Calculated properties

amorphous indium gallium zinc oxide with an atomic ratio of In:Ga:Zn = 10:1:1, O atom (bonded to 3 In; 3.32 Å from the defect) at an O vacancy holding one H (charge +1; as H on metal; the missing O was bonded to 3 In and 1 Zn; nearest metals In at 2.2 Å, In at 2.3 Å, Zn at 2.7 Å, In at 2.7 Å and Zn at 3.6 Å) | r2SCAN meta-GGA (remark: such values missed their lab check; a learned potential made the glass) | C_Q (e²qQ/h) of ¹⁷O 3.10 MHz | quadrupolar asymmetry parameter ηQ 0.71
OH⁻-induced Si–C bond scission in Si(OH)3–CH3 (low-k OSG cluster model) in aqueous solution, 2 further explicit waters, etchant at 1 mol/L, associative path | r2SCAN-D4/SMD//B3LYP-D4 (remark: this method missed its lab check; the change with temperature is unreliable; B3LYP-D4 and ωB97M-V disagree, so the saddle may be misplaced) | log10 of the per-bond transition state theory rate in s⁻¹ at 80 °C in 1 M etchant -5.9
Ti diffusion along the coincidence interface of Ru(0001) with Ta-terminated WC-type TaN(0001), matched at 16:13 surface cells, rotated by 13.9°, TaN strained by 2.2% and 2.2% | RPBE (remark: the same calculation in r2SCAN missed its lab check; an idealized interface) | segregation energy relative to the most stable site in bulk Ru (negative = favourable) -0.20 eV
reaction TiCpCl3* → Ti(cyclo[CCHCHCHCH])Cl3* + H* on Si-terminated C54-TiSi2(111) precovered with 3.7 N(CH3)2 per nm², 1.36 nm² cell | r2SCAN+rVV10//rev-vdW-DF2 (remark: the same calculation in rev-vdW-DF2 missed its lab check on clean surfaces' barriers; the layer rearranges into a higher form than its reference, and a lower one may exist) | activation energy from the adsorbed reactant 2.17 eV | transition-state energy relative to the gas-phase reactant 1.46 eV | transition-state energy relative to that on the clean surface, both referenced to the gas phase 1.04 eV
(10-10)-oriented LaCl3 surface, ligand transfer Cl* + HI → I* + HCl, which hands I to a top La atom (originally bonded to 8 Cl), 1.96 nm² cell | r2SCAN+rVV10 (remark: the saddle covers only part of the step; the saddle may be that of another motion) | zero-point energy contribution to the activation energy from the adsorbed state -0.03 eV | ZPE correction to ETS (referenced to separated reactants) 0.00 eV
TiN(100) after 5.6 per nm² N-to-3 F replacements on the bare surface, recoil ejection of TiF from the surface, kick along the outward normal to the group TiF as a whole, which has 1 Ti-N and 3 Ti-F bonds to the surface and whose Ti lies 0.74 Å below the highest atom, 0.71 nm² cell at 0 K | r2SCAN meta-GGA | pre-kick Ti-N surface-attachment bond length 1.93 Å | mean Ti–F anchoring bond length, pre-kick 1.98 Å | Ti–F distance inside the group before the recoil kick 1.79 Å | summed Bader atomic charges of the moiety before the momentum kick 1.44 e | net Bader charge of the kicked titanium atom prior to recoil 2.07 e | mean Bader charge on the bonded F neighbors before the kick -0.71 e
4H-silicon carbide (P63mc), C_i–Mg_Si, on the quasi-cubic site of Si, net spin 0 μB at charge 0 and 1 μB at charge -1 | HISS (remark: such values missed their lab check) | vertical emission energy for radiative electron capture at charge state 0 0.78 eV | vertical electron photoionization energy of the defect in charge state -1 2.39 eV | Eem^vert (h⁺ capture, initial q = -1) 1.29 eV | vertical optical transition energy for hole ionization at q = 0 2.90 eV
zinc-blende ZnSe (F-43m), Pb_Zn, net spin 1 μB at charge +1 and 0 μB at charge 0 | HSE06 hybrid DFT (remark: such values missed their lab check) | Franck–Condon energy EFC in final charge state +1, from the ground-state geometry of initial charge state 0 0.30 eV | Huang–Rhys factor S for relaxation in charge state +1 from the geometry of charge state 0 14 | effective vibrational energy ħΩ of the charge +1 state along the +1/0 configuration coordinate 19 meV | Franck–Condon energy EFC in final charge state 0, from the ground-state geometry of initial charge state +1 0.33 eV | Huang–Rhys factor S for relaxation in charge state 0 from the geometry of charge state +1 15 | effective vibrational energy ħΩ of the charge 0 state along the +1/0 configuration coordinate 20 meV
ZnS(110) (B3 structure) with a partially dissociated H2S layer (1:1 with surface Zn, one-third present as SH + H), band of the S-H stretch of hydrogen-bonded SH2 bonded to Zn (the lower in wavenumber of 2 such; one mode per cell), 1.2 nm² cell | r2SCAN+rVV10 (remark: rough for a hydrogen-bonded group) | Morse estimate of the anharmonic vibrational wave number 1879 cm-1
the reaction Ni(iPr-amd)2(g) + 5 Al(CH3CH(CH2)CH3)3(g) → NiAl3(s) + 2 Al(CH3CH(CH2)CH3)2(iPr-amd)(g) + 11 CH3C(CH2)CH3(g) + 11/2 H2(g), iPr-amd: N,N'-diisopropylacetamidinate | ωB97M(2) with measured sublimation enthalpies and rev-vdW-DF2's formation energy of the solid (remark: the same calculation in ωB97M-V missed its lab check) | ΔHr at 298 K 1.55 eV
Ta2C (tantalum hemicarbide) (P-3m1), vacancy-mediated migration of zirconium, on Ta's site, paired with a vacancy of Ta, rich limits set by the pure elements or spontaneous vacancies, ignoring other compounds | PBEsol on r2SCAN geometries (remark: the same calculation in r2SCAN missed its lab check; diffusion in real samples may be far faster) | activation energy of diffusion with equilibrium vacancies, Ta-rich 8.82 eV | activation energy of diffusion with equilibrium vacancies, C-rich 7.82 eV
hydroxylated α-cristobalite SiO2(101) (single silanols, 4.9 OH/nm²), band of the O-H stretch of weakly hydrogen-bonded OH bonded to Si (the higher in wavenumber of 2 such; 2 modes per cell) at the reacting site before the step O-SiMe3* + BCl3 → O-BCl2* + SiMe3Cl (earlier: SiMe3(NMe2) binds at O-H and loses NMe2 as HNMe2), 1.6 nm² cell | rev-vdW-DF2 (remark: such values missed their lab check in r2SCAN+rVV10) | intensity-weighted centroid of the harmonic frequencies 3608 cm-1